DFT results

crystal	case	theory	remark	change in work function on coating (the step in the vacuum level, with no band bending) [eV]
bare α-Al₂O₃(0001) slab	ordered monolayer of the amine C10H6F17N (R-NH2 → RNH2*, R = 1H,1H,2H,2H-perfluorodecyl), 3.41 molecules per nm², 2 per cell	optB88-vdW on rev-vdW-DF2 geometries	this kind of calculation missed its lab check; such changes were mostly too negative	-1.09